| Compound | Space group | Case | Functional | Remark | Result |
|---|---|---|---|---|---|
| KHfS<sub>2</sub>F | P2<sub>1</sub>/m, monoclinic | Vac<sub>K</sub> | r2SCAN with HSE06 band edges | further charges may be stable | (0/-1) thermodynamic transition level above the valence band edge 0.70 eV; (0/-1) thermodynamic transition level below the conduction band edge 2.04 eV |
| CsNaTe | P4/nmm, tetragonal | Cs<sub>i</sub> | HSE | - | (+1/0) thermodynamic transition level above the valence band edge 2.84 eV; (+1/0) thermodynamic transition level below the conduction band edge 0.06 eV |
| Tb<sub>3</sub>MnB<sub>7</sub> | Cmcm, orthorhombic | (010) slab, terminated by 2 B over 2 Tb | r²SCAN | - | work function φ 3.54 eV |
| PtSnSe | Pca2<sub>1</sub>, orthorhombic | As<sub>Se</sub>, in the growth that favours it most | r2SCAN with HSE06 band edges | - | E<sub>f</sub>(q = 0, E<sub>F</sub> = E<sub>VBM</sub>) 0.90 eV; E<sub>f</sub>(q = -1, E<sub>F</sub> = E<sub>VBM</sub>) 0.91 eV |
| NbP | P-6m2, hexagonal | (0001) slab, terminated by P over Nb and, on the other side, terminated by Nb over P | r²SCAN | - | mean surface excess energy per unit area 3.33 J m-2; mean tensile surface stress τ (in-plane average) 0.9 N/m |
| K2NiF4-type Ba<sub>2</sub>ZrS<sub>4</sub> | - | (110) slab, terminated by half a plane of S over Ba<sub>2</sub>ZrS<sub>2</sub> | r2SCAN+rVV10 | - | E<sub>surf</sub> 0.62 J m-2 |
| AgGaTeSe | Cc, monoclinic | (11-1) slab, terminated by Ag over Se and, on the other side, terminated by Te over Ga | r2SCAN+rVV10 | - | mean surface excess energy per unit area 0.45 J m-2; mean tensile surface stress τ (in-plane average) 0.1 N/m |
| SiSe2 | P21/c | Se on Si's site, site 4e at 0.34 0.15 0.72 | r2SCAN+rVV10 with HSE06 band edges | - | (-1/-2) thermodynamic transition level above the valence band edge 2.52 eV; (-1/-2) thermodynamic transition level below the conduction band edge 0.57 eV |
| Ag3Cu3P2S8 | P1 | Cl on S's site, site 1a at 0.4 0.5 0.78 | HSE | further charges may be stable | (+1/-1) thermodynamic transition level above the valence band edge 1.14 eV; (+1/-1) thermodynamic transition level below the conduction band edge 1.20 eV |
| YCuAgIn | F-43m, cubic | (110) slab, terminated by YCuAgIn over YCuAgIn | r²SCAN | - | Y surface-atom displacement along the outward normal, referenced to the slab center 0.05 Å; Cu surface-atom displacement along the outward normal, referenced to the slab center -0.18 Å; Ag surface-atom displacement along the outward normal, referenced to the slab center 0.21 Å; In surface-atom displacement along the outward normal, referenced to the slab center -0.04 Å |
| Ca<sub>2</sub>Zr<sub>7</sub>O<sub>16</sub> | R-3, rhombohedral | (11-23) slab, terminated by 5 O over 3 O, from the bulk band edges | r²SCAN | - | IP 6.85 eV |
| Hf3Cu4Si4 | Immm | (121) surface, ending in Cu over Si | r²SCAN | - | scalar surface stress ½ Tr f (positive if tensile) 2.3 N/m |
| tetragonal LaVO<sub>4</sub> | - | La<sub>i</sub> | r2SCAN with HSE06 band edges | further charges may be stable | emission bandwidth at 300 K for hole capture by a center of charge +2 0.73 eV |
| cubic SrVO<sub>3</sub> | Pm-3m, cubic | - | r2SCAN+U | - | shortest V–O distance 1.92 Å; shortest Sr–O distance 2.72 Å |
| α-TiNBr | Pmmn, orthorhombic | N<sub>i</sub>, in equilibrium with the phases into which the crystal would decompose | r2SCAN+rVV10 with HSE06 band edges | further charges may be stable | E<sub>f</sub>(q = +3, E<sub>F</sub> = E<sub>VBM</sub>) 0.18 eV; E<sub>f</sub>(q = +2, E<sub>F</sub> = E<sub>VBM</sub>) 1.64 eV; E<sub>f</sub>(q = +1, E<sub>F</sub> = E<sub>VBM</sub>) 2.57 eV; E<sub>f</sub>(q = 0, E<sub>F</sub> = E<sub>VBM</sub>) 3.51 eV; E<sub>f</sub>(q = -1, E<sub>F</sub> = E<sub>VBM</sub>) 4.52 eV |
| CuAu-ordered GaAlN2 | P-4m2 | interstitial H | HSE | - | (+1/-1) thermodynamic transition level above the valence band edge 2.93 eV; (+1/-1) thermodynamic transition level below the conduction band edge 1.23 eV |